Compound, Space group, Case, Functional, Remark, Result
PdCo, P-3m1, -, DFT (PBE), not the ground state, mean atomic volume 13.4 Å3/atom
TiS, P63/mmc, -, DFT (PBEsol), doubtful: it includes the strain energy of another functional's geometry, ΔE relative to R-3m -100.4 meV/atom
In4Ga2As3Sb3, P3m1, -, DFT-LDA, doubtful: it includes the strain energy of another functional's geometry, formation energy per atom -0.10 eV/atom
ordered Sn0.125Si0.875, P-43m, -, GFN1-xTB (tight binding), -, shear modulus (VRH average) 39.72 GPa; modulus of elasticity (Hill average) 103.1 GPa; C11 124.7 GPa; C12 65.41 GPa; C44 48.33 GPa
Mg2ZnO3, P-3m1, -0.75% isotropic strain within the (0001) plane, PET-OMat-S (machine-learned potential), -, mean atomic volume 9.7 Å3/atom
PbCdH4, P4/mmm, -, DFT (PBE), -, density of states within about 0.2 eV of the Fermi energy 0.116 states/eV per atom
ordered Sc0.4In0.4Al0.2N, R3m, -, DFT (PBEsol), -, electron effective mass 0.59 m0
Al3PAs2, Cm, -, DFT (PBEsol), -, mean atomic volume 22.1 Å3/atom